DFT results

Crystal  Space group  System  Theory  Wire-grid transmission for the passed polarisation at 193 nm [%]
titanium vanadium oxide Ti₂VO₅  #15  gap: HSE06, wavelength: 193, period: 100, width: 30, height: 300  Meep, on r²SCAN+U with the gap of HSE06  8